Simulation summary

compound, space group, functional, E_f [eV per atom]
Lu3BiO4Br4, I4mm, SevenNet-l3i5+D3(BJ) (machine-learned potential), -2.7
Ta4W5, P-3m1, MACE-MPA-0 (machine-learned potential), -0.1